Simulation summary

Compound  Case  Method  Remark  Ionization energy [eV]
Se2Zr  2D sheet  DFT-PBEsol  -  5.5
CrIO  2D sheet  DFT-r2SCAN  not the ground state  5.3
Bi2Ga4Se6Te3  2D sheet, constrained to the Bi2Sb4Se6Te3 lattice  DFT-r2SCAN  -  5.9
GaInSSe  2D sheet  DFT-PBEsol  doubtful  5.8
MoTe2  2D sheet, in-plane strain: -0.5%, biaxial  DFT-HSE06  -  5.2
GaInSe2  2D sheet, in-plane strain: +1.5%, biaxial  DFT-PBEsol  doubtful  5.8
BiGeInTe4  2D sheet  DFT-HSE06  doubtful  5.4
Bi2SeTe2  sheet, -2% uniaxial strain in its plane, at right angles to a shortest lattice vector  DFT-PBE  doubtful  5.9
MoW3S2Se6  sheet  DFT-PBE  doubtful  5.4
S2Zr  2D sheet, in-plane strain: -1%, biaxial  DFT-PBE  -  6.4
MoTe4W  2D sheet  DFT-PBEsol  -  4.8
ZrSn2S3Se3  sheet  DFT-PBE  doubtful  6.2
MgCl2  sheet  WC  -  8.1
GeSb2SeTe3  sheet, -1.5% biaxial strain in its plane  DFT-PBEsol  doubtful  4.8
BiSScTe2  2D sheet, in-plane strain: +1%, biaxial  DFT-HSE06  doubtful  6.4
CdMgCl4  sheet  PBE+D3(BJ)  -  7.9